At the optB88-vdW level, Y<sub>2</sub>Pd<sub>5</sub>Cu<sub>5</sub> [Pmmm] shows a DOS near E<sub>F</sub> (about ±0.4 eV) of 0.330 states/eV per atom.